Computed values

At the HSE06 hybrid DFT level, palladium at a substitutional site in cubic diamond (C) (charge 0, spin 1, about C3v symmetry, nucleus: C with 3 C at 1.48 to 1.51 Å and 1 Pd at 1.86 Å, 1.86 Å from the atom with the most spin, mean of 3 alike) shows a ¹³C hyperfine tensor eigenvalue with the smallest absolute value of 1.72 MHz, a ¹³C hyperfine principal value A_2 (intermediate in magnitude) of 3.39 MHz, a ¹³C hyperfine tensor eigenvalue with the largest absolute value of 62.7 MHz and a core-polarization contribution to the ¹³C isotropic hyperfine coupling constant of -24.7 MHz.